PBE run on PrMnAl2Sn2 (Cmcm, no. 63) finished: formation enthalpy = -0.19 eV per atom